First-principles data

| compound | method | computed band gap [eV] |
|---|---|---|
| CaMn₂O₄ marokite | DFT (r2SCAN) | 1.98 |
| cubic double perovskite Ba₂MgWO₆ | hybrid DFT (HSE06) | 4.42 |